crystal  space group  system  theory  result
Ba2CuAuO4  P4/mmm  -  BEEF-vdW  density of states within about 0.4 eV of the Fermi level 0.725 states/eV per atom; largest spin moment on one atom 0.000 μB
LaCu7O12  Im-3, cubic  neutral La_Cu (4-fold site), 40-atom cell  r2SCAN+D3(BJ)  density of states within about 0.4 eV of the Fermi level 0.360 states/eV per atom
Pt2B  Fddd, orthorhombic  neutral Pt_i, 24-atom cell  GGA-PBEsol  density of states within about 0.4 eV of the Fermi level 0.369 states/eV per atom
Au4Cu3Zn  C2/m, monoclinic  Cd_Cu (next to 8 Au and 4 Zn), 1 in 12  HSE  density of states within about 0.4 eV of the Fermi level 0.252 states/eV per atom